RbNaNiP2 (#63) / DFT (r2SCAN) / energy of formation: -0.6 eV/atom
IrBi2 (#60) / DFT (r2SCAN) / energy of formation: 0.0 eV/atom
chalcopyrite CdGeAs2 (#122) / DFT (PBEsol) / energy of formation: -0.1 eV/atom; vs experiment: formation enthalpy = -64.8 kJ/mol
Sc2Co2Pb (P4/mbm) / DFT (r2SCAN) / energy of formation: -0.3 eV/atom
Cs2CoSiO4 (Cmc21) / DFT (PBE) / energy of formation: -1.9 eV/atom
Na2BeF4 (#164) / DFT (PBE) / energy of formation: -3.0 eV/atom
CsAlTiO4 (C2/m) / DFT (PBEsol) / energy of formation: -2.9 eV/atom
CsAl2F7 (Pmma) / r2SCAN+rVV10 / energy of formation: -3.8 eV/atom